Computed values

amorphous In-Ga-Zn oxide (In:Ga:Zn = 1:3:2), In atom (with a share of the trapped electrons; neighbours O at 2.07, 2.20, 2.28 and 2.44 Å; nearest metal Ga at 2.57 Å; 2.84 Å from the defect) at interstitial H (charge -1; as a hydroxyl; nearest metals Ga at 2.4 Å, Ga at 2.5 Å, Zn at 2.6 Å, Zn at 2.7 Å and In at 2.8 Å) by HSE06 ΔSCF on r2SCAN geometries (remark: not checked against measurements; a learned potential made the glass; metals trap two of the electrons, and in HSE06 such forms are almost never as stable as charge +1; without the cell's charged background, about 0.2 eV higher per unit of positive charge) => In 3d binding energy relative to the average for indium in the defect-free film -0.28 eV
wurtzite GaN (P63mc), Sc on Ga's site next to interstitial H, charge +1, Cs symmetry, local vibrational mode: the highest of 5, mainly a stretch of N-H by PBEsol at r2SCAN's lattice => harmonic wavenumber ν̃ 3167 1/cm
amorphous Ga-Zn oxide (Ga:Zn = 5:1), Ga atom (neighbours O at 1.83, 1.84 and 1.92 Å; H at 1.55 Å; nearest metal Ga at 3.03 Å; 1.55 Å from the defect) at an O vacancy holding one H (charge 0; as H on metal; the missing O was bonded to 3 Ga; nearest metals Ga at 1.9 Å, Ga at 1.9 Å, Ga at 2.0 Å, Ga at 3.6 Å and Zn at 3.7 Å) by LAK on r2SCAN geometries (remark: a learned potential made the glass; this form is never the stable one in HSE06) => atomic s spin population ρ_s in the PAW sphere 0.011 electrons, p spin population ρ_p inside the atom's PAW sphere 0.014 electrons, l = 2 spin population in the atom's PAW augmentation sphere 0.007 electrons
HfZrO4 (Pc), Al on Zr's site, polar orthorhombic phase, Hf and Zr in alternate (001) planes, charge 0, spin 1/2, about C1 symmetry, nucleus: Zr with 7 O at 2.03 to 2.31 Å, 4.79 Å from the atom with the most spin by PBEsol on HSE06 geometries (remark: a lower, rearranged state exists) => C_Q(⁹¹Zr) 23.7 MHz, ∫(ρ↑ − ρ↓) dV over the atom's Voronoi cell 0.000 electrons
adsorbed layer of H atoms on Si-terminated tetragonal MoSi₂(112), in-plane cell area 1.24 nm² by optB88-vdW//rev-vdW-DF2 (remark: not checked against measurements) => average formation energy per adsorbed species at 0.8 per square nanometre, relative to H₂ in the gas phase -0.54 eV, average formation energy per adsorbed species at 2.4 per square nanometre, relative to H₂ in the gas phase -0.48 eV, average formation energy per adsorbed species at 4.8 per square nanometre, relative to H₂ in the gas phase -0.39 eV, average formation energy per adsorbed species at 7.3 per square nanometre, relative to H₂ in the gas phase -0.35 eV, average formation energy per adsorbed species at 9.7 per square nanometre, relative to H₂ in the gas phase -0.33 eV, average formation energy per adsorbed species at 12.1 per square nanometre, relative to H₂ in the gas phase -0.25 eV
bimolecular gas-phase abstraction step SiH₃ + Nb(CH₃)₃Cl₂ → SiH₃Cl + Nb(CH₃)₃Cl by PBE0-D3(BJ) on a saddle from the learned potential OrbMol-v2 (remark: not checked against measurements; DFT didn't confirm this saddle) => TS electronic energy relative to isolated reactants (doublet surface) -59.7 kJ/mol
wurtzite Ga0.75Sc0.25N with Al on 25% of the cation sites, stress-free, one quasi-random Ga24Sc12Al12N48 cell, uniform polarization reversal through the layered hexagonal structure by LDA => P_s = ΔP/2 along the c axis 122.1 μC/cm2
m-HfO₂, Bi_Hf, ground-state configuration in each charge state by HSE06 (remark: not checked against measurements) => lowest eigenvalue of the elastic dipole tensor in charge state +1, with the Fermi level at the VBM (positive for lattice expansion) 0.4 eV, median eigenvalue of P_ij for q = +1 and E_F = E_v (positive = lattice expansion) 4.9 eV, elastic dipole tensor, max. principal value (q = +1, E_F at VBM, > 0 for expansion) 7.1 eV
H-covered 4H-SiC(11-20), reaction SiCl2(g) + H* → SiHCl2* (insertion in a surface bond) at a surface Si atom, 1.07 nm² cell by transition-state theory on HSE06-D3(BJ)//r2SCAN+rVV10 (remark: not checked against measurements) => log10(rate/s⁻¹) per free site from the gas at 1 Torr, 1100 °C 1.1, log10(rate/s⁻¹) per free site from the gas at 1 Torr, 1350 °C 1.2, log10(rate/s⁻¹) per free site from the gas at 1 Torr, 1600 °C 1.3, log10 of the rate constant in s⁻¹ from the adsorbed state at 1100 °C 9.2, log10 of the rate constant in s⁻¹ from the adsorbed state at 1350 °C 9.6, log10 of the rate constant in s⁻¹ from the adsorbed state at 1600 °C 9.9
silanol-terminated SiO₂ (α-cristobalite, (101) face) with 4.9 single ≡Si–OH sites per nm², Si atom (in C4H11NSi; bonded to N and 2 C, and to O of the surface) of the adsorbed product of the step O-SiMe2(NMe2)* + H → O-SiMe2(NMeCH2)* + H2 (earlier: SiMe2(NMe2)2 binds at O-H and loses NMe2 as HNMe2), areal coverage of 0.61 per square nanometer by r2SCAN on r2SCAN+rVV10 geometries (remark: the product may have lower forms) => Bader atomic charge q(Si) in the electronic ground state 2.97 e, q_Bader(Si) with the core hole (hole charge included) 2.47 e, adsorbate Bader electron gain in the core-hole state (overstates charge transfer) 0.20
dissociative attachment of a free electron to CH₂FCN (gas phase, products CHFCN⁻ and H), parent molecule: fluoroacetonitrile by ωB97M-V//ωB97X-D3(BJ) (remark: not checked against measurements) => E_th (thermochemical, 0 K) 2.31 eV
organosilicate glass (SiCOH) with CH3/Si = 2/3 (Si₂₇C₁₈O₄₅H₅₄ model), reaction Si-O + H2 → Si-H + H-O of one molecule with one Si-O bond, attack on Si bonded to 4 O, cleaving one typical 1.61 Å bond to O that bridges 2 Si at 145° by PBE0-D3(BJ) on r2SCAN+rVV10 geometries (remark: the glass is a bond-switching model) => theoretical supercell bandgap at the Γ point prior to insertion of the molecule 7.88 eV, theoretical Γ-point band gap of the supercell in the pre-reaction complex 7.97 eV, theoretical Γ-point band gap of the cell at the transition state 7.30 eV, theoretical HOMO–LUMO gap of the product cell at Γ 7.91 eV